DFT results

PBEsol run on K3Na2Br5 (I4/mmm, #139) finished: energy of formation = -1.75 eV/atom
MACE-MPA-0 (machine-learned potential) run on Hf4Ni3 (P6/mmm, #191) finished: energy of formation = -0.26 eV/atom
PBEsol run on Ba6HfZr3O14 (Amm2, #38) finished: energy of formation = -3.33 eV/atom
BEEF-vdW run on Ta2W3Co4 (P-3m1, #164) finished: energy of formation = 0.12 eV/atom
PBEsol run on V5IrSi2 (P-4m2, #115) finished: energy of formation = -0.64 eV/atom
HSE06 run on MgV2O4 (Cmcm, #63) (remark: not the ground state; doubtful) finished: energy of formation = -2.71 eV/atom
TPSS run on CrFe2Al (P4/mmm, #123) (remark: doubtful: it includes the strain energy of another functional's geometry) finished: energy of formation = -0.15 eV/atom
LDA run on PuIn2 (Fd-3m, #227) finished: energy of formation = -0.19 eV/atom
HSE06 run on RuSi (P6_3/mmc, #194) (remark: doubtful: it includes the strain energy of another functional's geometry) finished: energy of formation = -0.57 eV/atom; vs experiment: RuSi (phase not stated): formation enthalpy = -67 kJ/mol (298 K)
HSE06 run on Li2Ga2O3Te (C2) finished: energy of formation = -1.67 eV/atom
r2SCAN run on AuAgNi2In (R3m, #160) finished: energy of formation = 0.24 eV/atom
SCAN+rVV10 run on ZnCdS4 (P2_1/c, #14) finished: energy of formation = -0.53 eV/atom